Calculated properties

N at the Σ5 symmetric tilt GB in bcc W with boundary plane (310) and tilt axis [001], interstitial dopant, areal concentration 6.3×10¹⁸ m⁻²
functional: r²SCAN
remark: the solute changed the boundary's structure
shortest nitrogen-tungsten distance: 1.97 angstrom
Q_Bader of solute N: -1.54 e
expansion normal to the boundary relative to the clean boundary: 0.27 angstrom